Calculated properties

Si(OH)2-Si bond cleavage on model Si(100) (edge of a Si10 cage, H caps, etchant: HF2⁻, solvent: water), with 3 extra explicit water molecules and 1 M etchant, via an associative route by r2SCAN-D4/SMD//B3LYP-D4 (remark: this method missed its lab check) => free energy of the pre-reaction complex with respect to the isolated reactants at 25 °C 1.2 kJ mol⁻¹, free energy of TS1 (Si–F formation with H transfer) relative to the isolated reactants at 25 °C 40.8 kJ mol⁻¹, relative free energy ΔG of the adduct IM1 at 25 °C (separated reactants taken as zero) 24.5 kJ mol⁻¹, G_rel of the second TS (Si–Si bond rupture, 25 °C, zero at the isolated reactants) 27.9 kJ mol⁻¹, second-intermediate free energy referenced to the free reactants (bond broken, entering group bonded to the centre, 25 °C) 11.2 kJ mol⁻¹, ΔG(separated reactants → TS3) at 25 °C with 3 H transfers in TS3 8.3 kJ mol⁻¹
Si2H6* → SiH3SiH2* + H* on Mo-precovered, Si-terminated tetragonal MoSi2(112) (19.4 Mo/nm²), lateral cell area: 1.24 nm² by harmonic transition-state theory on r2SCAN+rVV10//rev-vdW-DF2 (remark: the same calculation in rev-vdW-DF2 missed its lab check on clean surfaces' barriers; an adsorbed state may be short-lived; a pose with a barely broken bond is lower; the surface itself rearranges; the layer rearranges into a lower form than its reference; only an estimate, as no saddle converged) => log10 of the backward rate constant in site⁻¹ s⁻¹ at 300 °C and unit coverages 4.3
rutile SnO2 (P4_2/mnm, No. 136), Ta_Sn-N_O, charge state 0 by r²SCAN => 2-atom average of the O net atomic charge (Bader) at 3.2 Å from the defect center -1.28 e, 2-atom average of the O net atomic charge (Bader) at 3.9 Å from the defect center -1.29 e, net atomic charge from Bader analysis for one Sn atom 4.1 Å from the center of the defect 2.57 e
an isolated pair of neutral Ni and Br atoms, lowest electronic state found, head-on collision, by centre-of-mass energy by scalar-relativistic MP2 (remark: not checked against measurements) => classical turning point at 1 eV 1.631 angstrom, classical turning point at 3 eV 1.566 angstrom, classical turning point at 10 eV 1.426 angstrom, classical turning point at 30 eV 1.233 angstrom, classical turning point at 100 eV 0.996 angstrom, classical turning point at 300 eV 0.794 angstrom
Al(CH3)F* → Al(CH3)* + F* on the Al-terminated Al3Ta(110) surface by rev-vdW-DF2 (remark: this method puts whole depositions too far uphill) => ΔE of reaction with adsorbates at infinite separation 0.67 eV
slab model of the antipolar orthorhombic Pbca Hf0.5Zr0.5O2 (010) surface (free-standing, 5 cation layers), indices based on a 10.0 × 5.2 × 5.1 Å unit cell, layered Hf/Zr ordering, bare surfaces by r2SCAN+rVV10 (remark: not checked against measurements; the k-mesh can miss a band edge) => ionization potential (IP) at the face with the higher vacuum level 8.31 eV, depth of the valence band maximum below the lower of the two surface vacuum levels 7.43 eV, electron affinity (EA) at the higher-vacuum-level face 4.78 eV, χ (surface with lower E_vac) 3.89 eV, calculated electronic band gap (counting any surface states) 3.5 eV
an isolated pair of neutral P and Ir atoms, lowest electronic state found, relative to the separate atoms by scalar-relativistic PBE0 (remark: not checked against measurements; lacks spin-orbit coupling, which matters here) => pair interaction energy at an interatomic distance of 0.9 Å 197.5 eV, pair interaction energy at an interatomic distance of 1 Å 121.0 eV, pair interaction energy at an interatomic distance of 1.1 Å 73.68 eV, pair interaction energy at an interatomic distance of 1.2 Å 43.92 eV, pair interaction energy at an interatomic distance of 1.3 Å 24.92 eV, pair interaction energy at an interatomic distance of 1.4 Å 12.91 eV
H2O on Ge(100)-(2×1) bearing an OH–H pair on every dimer in the same-side (non-alternating) arrangement along the row, adsorbed as the whole molecule, 0.78 per square nanometre by r2SCAN+rVV10 => adsorbate charge state from Bader charge analysis (net charge, electron gain negative) -0.01 e, E_vac(after adsorption) − E_vac(before adsorption) -0.05 eV
MoO2Cl2* dissociation to MoOCl2* + O* on B/Mo(110) with 23.2 B atoms/nm², lateral cell area: 1.12 nm² by harmonic transition-state theory on rev-vdW-DF2 (remark: this method missed its lab check on clean surfaces' barriers; may be too fast, as any rise to the separated fragments isn't counted) => log10(k1/s⁻¹), forward step, T = 200 °C 7.5, log10(k1/s⁻¹), forward step, T = 300 °C 8.3, log10(k1/s⁻¹), forward step, T = 400 °C 8.9, log10 of the fraction of gas-phase collisions with the surface that lead to reaction at 300 °C 0.0
CH3CH2CH* → CH3CH2C* + H* on Co(0001) by harmonic transition-state theory on RPBE//rev-vdW-DF2 => log10(k1/s⁻¹), forward step, T = 200 °C 12.4, log10(k1/s⁻¹), forward step, T = 300 °C 12.5, log10(k1/s⁻¹), forward step, T = 400 °C 12.6, log10 of the backward rate constant in site⁻¹ s⁻¹ at 300 °C and unit coverages 7.6
NiSi (Pnma), MnP-type structure, axes b < a < c, in tension along [011], other stresses relaxed by r²SCAN (remark: the structure may change to another form before the highest stress) => [100] lateral strain at a longitudinal tensile strain of 15% -4.9 %, [100] lateral strain at a longitudinal tensile strain of 17.5% -6.1 %, [100] lateral strain at a longitudinal tensile strain of 18.8% -6.6 %, [100] lateral strain at a longitudinal tensile strain of 19.4% -6.9 %
heavily doped InGaZnO4 (R3m) in which 1.4×10²¹ germanium atoms per cm³ replace 11.1% of the indium atoms, crystalline, Ga and Zn in distinct layers, ordered neutral dopants, lattice constants fixed at pristine r2SCAN values, SOC neglected by HSE06 on r2SCAN geometries (remark: not checked against measurements) => electron Fermi energy referenced to the conduction band edge 1.369 eV